Simulation summary

| compound | symmetry | case | functional | remark | WF [eV] |
|---|---|---|---|---|---|
| tetragonal V8W(101) surface | No. 139 | 11.3 Å thick film | DFT (r2SCAN) | - | 3.88 |
| ZrTa8Nb2 | - | (001) film, about 7 Å thick (on the ordered crystal's own axes) | HISS | - | 3.87 |
| PdAg3 | P63/mmc | (0001) surface, 11.6 Å film | r2SCAN+D3(BJ) | doubtful | 4.57 |
| monoclinic Ba3AuAg3(001) surface | No. 12 | 15.9 Å thick film | DFT (r2SCAN) | - | 2.44 |